Simulation summary

anatase TiO2 with 3 B_Ti + 1 B_i per 12 f.u., lowest-energy configuration found, zero stress, space group P1, axes of the ideal anatase cell with a ≤ b / r²SCAN+rVV10 (remark: not checked against measurements; includes local shifts around the defects) / site-averaged Ti polar displacement δa 0.129 Å / average polar shift of Ti in the b direction 0.016 Å / polar displacement parallel to c averaged over titanium sites 0.069 Å / P_ionic from formal oxidation states 22.0 μC cm⁻²
superlattice built from repeated rutile TiO2/SnO2 (101) bilayers, alternating 3 and 1 cation planes, zero stress, space group Pc, ideal rutile axes / r²SCAN+rVV10 (remark: not checked against measurements; the rutile cell can't hold a distortion that may lower it; functionals disagree on whether it's polar; undoped rutile TiO2 comes out much too soft) / site-averaged Ti polar displacement δa 0.004 Å / average polar shift of Ti in the b direction 0.000 Å / polar displacement parallel to c averaged over titanium sites 0.002 Å / P_ionic from formal oxidation states 0.7 μC cm⁻²
perovskite cell of 8 SrTiO3 units with co-substitution of 4 Sr by Ca and 4 Ti by Zr, single stress-free SQS cell, P1, axes apc ≤ bpc ≤ cpc / DFT-PBEsol (remark: not checked against measurements; the perovskite cell's tilts and polarity may come from its cation order; omits the quantum motion that keeps real SrTiO3 non-polar; includes local shifts around the defects) / site-averaged Ti polar displacement δa 0.023 Å / average polar shift of Ti in the b direction 0.048 Å / polar displacement parallel to c averaged over titanium sites 0.039 Å
anatase TiO2 co-doped with 1 V on Ti and 1 N on O sites per 16 formula units, lowest-energy config. found, stress = 0, SG Pm, ideal anatase axes a ≤ b / DFT-PBEsol (remark: not checked against measurements; includes local shifts around the defects) / site-averaged Ti polar displacement δa 0.000 Å / average polar shift of Ti in the b direction 0.003 Å / polar displacement parallel to c averaged over titanium sites 0.003 Å / P_ionic from formal oxidation states 4.6 μC cm⁻²
perovskite BaTiO3 with 1 Bi for Ba and 1 Na for Ba in 8 formula units, lowest arrangement found, stress-free, space group Cm, pseudocubic axes a ≤ b ≤ c / DFT-PBEsol (remark: not checked against measurements; functionals give different space groups; includes local shifts around the defects) / site-averaged Ti polar displacement δa 0.012 Å / average polar shift of Ti in the b direction 0.012 Å / polar displacement parallel to c averaged over titanium sites 0.217 Å
perovskite CaTiO3 with 1 Ga for Ti and 1 Ta for Ti in 8 formula units, lowest arrangement found, stress-free, space group P1, pseudocubic axes a ≤ b ≤ c / r²SCAN+rVV10 (remark: not checked against measurements; includes local shifts around the defects) / site-averaged Ti polar displacement δa 0.017 Å / average polar shift of Ti in the b direction 0.007 Å / polar displacement parallel to c averaged over titanium sites 0.025 Å
rutile TiO2 with 2 In for Ti and 1 W for Ti in 16 formula units, lowest arrangement found, stress-free, space group P1, the ideal rutile cell's axes a ≤ b / DFT-PBEsol (remark: not checked against measurements; the rutile cell can't hold a distortion that may lower it; undoped rutile TiO2 comes out much too soft; includes local shifts around the defects) / site-averaged Ti polar displacement δa 0.033 Å / average polar shift of Ti in the b direction 0.035 Å / polar displacement parallel to c averaged over titanium sites 0.026 Å
perovskite cell of 8 CaTiO3 units with co-substitution of 1 Ca by Na and 1 Ti by Ta, single stress-free SQS cell, P1, axes apc ≤ bpc ≤ cpc / r²SCAN+rVV10 (remark: not checked against measurements; the perovskite cell's tilts and polarity may come from its cation order; includes local shifts around the defects) / site-averaged Ti polar displacement δa 0.015 Å / average polar shift of Ti in the b direction 0.009 Å / polar displacement parallel to c averaged over titanium sites 0.068 Å
perovskite cell of 8 BaTiO3 units with 1 of its titanium atoms replaced by cerium, R3m, stress-free, axes apc ≤ bpc ≤ cpc / DFT (LDA) (remark: not checked against measurements; includes local shifts around the defects) / site-averaged Ti polar displacement δa 0.117 Å / average polar shift of Ti in the b direction 0.117 Å / polar displacement parallel to c averaged over titanium sites 0.117 Å
perovskite cell of 8 SrTiO3 units with co-substitution of 4 Sr by Nd and 4 Ti by Al, single SQS, fully relaxed, space group Cc, pseudocubic a ≤ b ≤ c / r²SCAN+rVV10 (remark: not checked against measurements; omits the quantum motion that keeps real SrTiO3 non-polar; includes local shifts around the defects) / site-averaged Ti polar displacement δa 0.009 Å / average polar shift of Ti in the b direction 0.010 Å / polar displacement parallel to c averaged over titanium sites 0.010 Å / P_ionic from formal oxidation states 1.0 μC cm⁻²
Ga-doped BaTiO3 perovskite with 1 Ga on Ti sites and 1 interstitial hydrogen per 8 f.u., stress-free P1 cell, most stable ordering found, pseudocubic frame with a ≤ b ≤ c / DFT (LDA) (remark: not checked against measurements; includes local shifts around the defects) / site-averaged Ti polar displacement δa 0.007 Å / average polar shift of Ti in the b direction 0.072 Å / polar displacement parallel to c averaged over titanium sites 0.107 Å
(La, W) co-doped anatase TiO2 (2 La_Ti + 1 W_Ti in 8 f.u.), lowest-energy configuration found, zero stress, space group P1, axes of the ideal anatase cell with a ≤ b / DFT-PBEsol (remark: not checked against measurements; the anatase cell is probably only metastable; the anatase cell is partly reconstructed; includes local shifts around the defects) / site-averaged Ti polar displacement δa 0.002 Å / average polar shift of Ti in the b direction 0.004 Å / polar displacement parallel to c averaged over titanium sites 0.004 Å / P_ionic from formal oxidation states 3.0 μC cm⁻²
a (001) superlattice of perovskite BaTiO3 and BaSnO3, 1 and 1 cation planes in turn, stress-free, space group Amm2, pseudocubic axes a ≤ b / DFT-PBEsol (remark: not checked against measurements) / site-averaged Ti polar displacement δa 0.143 Å / average polar shift of Ti in the b direction 0.143 Å / polar displacement parallel to c averaged over titanium sites 0.000 Å / P_ionic from formal oxidation states 15.2 μC cm⁻²